Computed values

Calculations on substitutional Cl on the O site in amorphous In-Zn-O (In:Zn = 1:1) with DD-PBE0 (remark: a learned potential made the glass; not checked against measurements; the sites that gave a value needn't be typical; some of the neutral vacancies are shallow in r2SCAN, and may ionise in a larger cell) yield a standard deviation over sites of the Fermi level, counted upwards from the conduction band minimum, at which the ion takes two electrons and parts into a neutral O vacancy and a distant ion (charge +1) of 0.18 eV.
With DD-PBE0, we obtain for the fluorine-on-oxygen substitutional defect in InGaZnO4 (amorphous, 3 K/ps cooling) (remark: a learned potential made the glass; not checked against measurements; some of the neutral vacancies are shallow in r2SCAN, and may ionise in a larger cell) a standard deviation over sites of the Fermi level, counted upwards from the conduction band minimum, at which the ion takes two electrons and parts into a neutral O vacancy and a distant ion (charge +1) of 0.21 eV.
With hybrid DFT (HSE06), we obtain for Cl on O's site in amorphous Ga2O3 (remark: a learned potential made the glass; not checked against measurements) a standard deviation over sites of the Fermi level, counted upwards from the conduction band minimum, at which the ion takes two electrons and parts into a neutral O vacancy and a distant ion (charge +1) of 0.16 eV.